Computed values

| Crystal | Space group | Theory | Result |
|---|---|---|---|
| ScTi₂NbN₄ | P2/m | r2SCAN | average Bader volume per Sc atom 8.3 Å³; average Bader volume per Ti atom 7.8 Å³; average Bader volume per Nb atom 11.1 Å³; average Bader volume per N atom 11.6 Å³ |
| Chevrel-phase TlMo₆Se₈ | - | r2SCAN | average Bader volume per Tl atom 28.0 Å³; average Bader volume per Mo atom 14.3 Å³; average Bader volume per Se atom 27.5 Å³ |
| RbY2CuS4 | Cmcm | r2SCAN | average Bader volume per Rb atom 25.1 Å³; average Bader volume per Y atom 14.6 Å³; average Bader volume per Cu atom 13.5 Å³; average Bader volume per S atom 29.8 Å³ |
| KCuAlF₆ | Pnma | r²SCAN+U | average Bader volume per K atom 20.3 Å³; average Bader volume per Cu atom 8.7 Å³; average Bader volume per Al atom 3.0 Å³; average Bader volume per F atom 13.6 Å³ |
| Ba₃Fe₂RuO₉ | P6₃mc | r²SCAN+U | average Bader volume per Ba atom 21.5 Å³; average Bader volume per Fe atom 7.5 Å³; average Bader volume per Ru atom 9.2 Å³; average Bader volume per O atom 12.5 Å³ |
| Ti₆PtSn | Pm-3 | r2SCAN | average Bader volume per Ti atom 13.0 Å³; average Bader volume per Pt atom 28.8 Å³; average Bader volume per Sn atom 27.2 Å³ |
| HgS₂O₆F₂ | P-3 | r²SCAN+rVV10 | average Bader volume per Hg atom 17.6 Å³; average Bader volume per S atom 3.7 Å³; average Bader volume per O atom 15.9 Å³; average Bader volume per F atom 15.1 Å³ |
| GeP | R-3m | r²SCAN+rVV10 | average Bader volume per Ge atom 17.8 Å³; average Bader volume per P atom 25.9 Å³ |
| Cs₂TlBiO₄ | I-4 | r2SCAN | average Bader volume per Cs atom 35.2 Å³; average Bader volume per Tl atom 21.8 Å³; average Bader volume per Bi atom 23.0 Å³; average Bader volume per O atom 18.4 Å³ |
| Ti₂NbIr₅ | Pbam | r2SCAN | average Bader volume per Ti atom 8.7 Å³; average Bader volume per Nb atom 12.0 Å³; average Bader volume per Ir atom 18.1 Å³ |
| Y2Rh6B | Fm-3m | r2SCAN | average Bader volume per Y atom 12.7 Å³; average Bader volume per Rh atom 17.4 Å³; average Bader volume per B atom 6.3 Å³ |
| C₁₁H₁₄ClN₃O₃S | P-1 | r²SCAN+rVV10 | average Bader volume per C atom 9.8 Å³; average Bader volume per H atom 4.1 Å³; average Bader volume per O atom 18.0 Å³; average Bader volume per N atom 12.9 Å³; average Bader volume per S atom 22.6 Å³; average Bader volume per Cl atom 34.6 Å³ |
| K2HfTiO5 | Cmc21 | r2SCAN | average Bader volume per K atom 19.0 Å³; average Bader volume per Hf atom 10.6 Å³; average Bader volume per Ti atom 7.7 Å³; average Bader volume per O atom 16.0 Å³ |
| CaHf₂P₃ | P-3m1 | r2SCAN | average Bader volume per Ca atom 13.0 Å³; average Bader volume per Hf atom 13.3 Å³; average Bader volume per P atom 26.3 Å³ |
| MgNi₆In₅ | Immm | r2SCAN | average Bader volume per Mg atom 5.5 Å³; average Bader volume per Ni atom 14.8 Å³; average Bader volume per In atom 16.9 Å³ |
| Sc₆As₂Te₃S | C2/m | r2SCAN | average Bader volume per Sc atom 11.8 Å³; average Bader volume per As atom 30.8 Å³; average Bader volume per Te atom 36.6 Å³; average Bader volume per S atom 26.7 Å³ |